Calculated properties

| formula | case | functional | remark | O 1s core-level binding energy shift relative to the O average in the defect-free film [eV] |
|---|---|---|---|---|
| amorphous InGaZnO4 quenched at 270 K/ps | O atom (of a hydroxyl; neighbours In at 2.16 Å (which has 6 O), In at 2.25 Å (6 O), Zn at 2.26 Å (5 O), Zn at 2.45 Å (5 O); H at 0.969 Å; 0.97 Å from the defect) at interstitial H (charge +1; as a hydroxyl; nearest metals In at 2.5 Å, Zn at 2.5 Å, Zn at 2.7 Å, Zn at 2.7 Å and In at 2.7 Å) | HSE06 ΔSCF on r2SCAN geometries | a learned potential made the glass; without the cell's charged background, about 0.2 eV higher per unit of positive charge | 1.49 |